Crystal; Case; Theory; Remark; Result
otherwise clean Si(001)-2×1, calculated in a cell of four dimers; reaction H* + H* → H2(g) (recombinative desorption) at the two atoms of one dimer (Si-H and Si-H), 1.18 nm² simulation cell; r²SCAN+rVV10; -; "zero-point correction to the activation barrier -0.10 eV; zero-point correction to the reaction energy (to the separated products) -0.16 eV"
amorphous SiO2 with 4.1 OH per nm²; reaction O-H* + SiH(NMe2)3 → O-SiH(NMe2)2* + HNMe2 (first ligand exchange), 1.45 nm² cell; r²SCAN+rVV10; "one patch of a glass that a learned potential made; the saddle covers only a later part of the step"; "zero-point correction to the activation barrier (from the adsorbed state) 0.04 eV; zero-point correction to the transition-state energy (relative to the separated reactants) 0.08 eV"
clean Si(001)-(2×1) surface, ε_xx = ε_yy = +3.0%; reaction Ge (adatom) + Si (top layer) → Ge (top layer) + Si (adatom) (an adatom's exchange into the top layer), 2.51 nm² simulation cell; r²SCAN+rVV10; "a bare dimer is flat rather than buckled in some state; on this stretched face a flat dimer may be lower"; "zero-point correction to the activation barrier (from the start of the path) -0.02 eV; zero-point correction to the reaction energy 0.00 eV"